Calculated properties

| formula | symmetry | case | method | remark | formation energy [eV] |
|---|---|---|---|---|---|
| NbW₃S₅Te₃ | P3m1 | neutral tungsten antisite on the tellurium site (site 1 of 3), supercell size: 36 atoms, reference: pure elements | LDA | doubtful: it includes the strain energy of another functional's geometry | 4.1 |